Simulation summary

| Crystal | Symmetry | System | Method | Remark | Result |
|---|---|---|---|---|---|
| MgAl2O4 spinel | - | Ta at an interstitial site (Ta_{i}) | r2SCAN with HSE06 band edges | a lower state may be missing; an unsure finite-size correction | zero-phonon transition energy for hole capture by the q = +3 defect 3.65 eV; lattice reorganization energy λ (h⁺ capture, initial q = +3) 1.34 eV; average phonon energy for hole capture in charge state +3 91 meV; lower limit on the Huang–Rhys factor for hole capture by a center of charge +3 14.8; classical barrier for nonradiative hole capture in charge state +3 0.99 eV; emission linewidth at 300 K for hole capture by the +3 charge state 0.85 eV |
| rhombohedral LaAlO3 | R-3c | interstitial Fe | DD-RSH-CAM | a lower state may be missing; this method missed its lab check on levels | zero-phonon transition energy for hole capture by the q = +1 defect 4.40 eV; lattice reorganization energy λ (h⁺ capture, initial q = +1) 0.98 eV; average phonon energy for hole capture in charge state +1 71 meV; lower limit on the Huang–Rhys factor for hole capture by a center of charge +1 13.9; classical barrier for nonradiative hole capture in charge state +1 2.97 eV; PL peak position for radiative hole capture by the +1 charge state 3.42 eV |
| Al7BN8 | Cm, monoclinic | Pd on the Al site (Pd_{Al}), ordered alloy, Wyckoff position 4b, coordinated by 4 N at an average distance of 1.90 Å | DD-RSH-CAM | - | zero-phonon line for electron capture in charge state 0 3.31 eV; reorganization energy for electron capture by the q = 0 defect 0.79 eV; ⟨ħω⟩ (e⁻ capture, initial q = 0) 82 meV; lower bound on the Huang–Rhys factor S for electron capture in charge state 0 9.5; classical energy barrier to non-radiative electron capture by the defect in charge state 0 2.02 eV; PL peak position for radiative electron capture by the 0 charge state 2.52 eV |
| ZrSiO4 | I41/amd | Mo on Zr's site | DD-RSH-CAM | - | zero-phonon line for electron capture in charge state +1 4.53 eV; reorganization energy for electron capture by the q = +1 defect 1.77 eV; ⟨ħω⟩ (e⁻ capture, initial q = +1) 67 meV; lower bound on the Huang–Rhys factor S for electron capture in charge state +1 26.5; classical energy barrier to non-radiative electron capture by the defect in charge state +1 1.08 eV; PL peak position for radiative electron capture by the +1 charge state 2.76 eV |